At the optB88-vdW level, a slab model of the (100) surface of HfGe$_{2}$ (~8 Å thick, outermost Ge replaced by Si) shows a calculated band gap of 0.00 eV.
At the GGA-PBEsol level, BaPd$_{2}$Ga (No. 59) shows a calculated band gap of 0.00 eV.
At the HSE level, a (11-20)-oriented Mg$_{4}$Pt$_{2}$PdAg surface (No. 166) (4.5 Å thin film) shows a calculated band gap of 0.00 eV.
At the PBEsol0 level, Tl$_{3}$Al$_{3}$Se$_{4}$Te$_{2}$ (No. 8) shows a calculated band gap of 1.01 eV.
According to vdW-DF3-opt1, the (100) surface of TaNi5 (Cmmm) (7.2 Å film) has a calculated band gap of 0.00 eV.
At the GW (G0W0@PBEsol) level, Bi$_{2}$STeI$_{2}$ (No. 6) shows a calculated band gap of 1.90 eV.
According to optPBE-vdW, a (010)-oriented Co$_{2}$PtNi$_{3}$ surface (No. 38) (6.4 Å thin film) has a calculated band gap of 0.00 eV.
At the HSE level, a slab model of the (11-20) surface of MgCN$_{2}$ (≈8-Å-thick layer) shows a calculated band gap of 4.53 eV.
According to HSE06+D3, BiRhBr$_{6}$ (No. 5) has a calculated band gap of 2.43 eV.
According to BEEF-vdW, Cu$_{2}$Ni$_{4}$Pd (No. 8) has a calculated band gap of 0.00 eV.
According to vdW-DF2, a (010)-oriented Hf$_{2}$TiN surface (No. 71) (6.1 Å thin film) has a calculated band gap of 0.00 eV.
At the HSE level, Ba4TeSe3 (Im-3m) shows a calculated band gap of 1.87 eV.
According to HSE06+D3(BJ), a 2D form of Hf$_{2}$ZrNbS$_{8}$ (No. 6) (2 layers thick) has a calculated band gap of 0.00 eV.
According to r²SCAN, a (100)-oriented Zr$_{2}$Ge surface (No. 139) (5.8 Å thin film) has a calculated band gap of 0.00 eV.
At the HSE level, La$_{2}$Al$_{4}$Sn$_{3}$Si (No. 38) shows a calculated band gap of 0.00 eV.
According to r²SCAN, a (10-10)-oriented Sc$_{4}$Ru$_{3}$Ga surface (No. 166) (5.2 Å thin film) has a calculated band gap of 0.00 eV.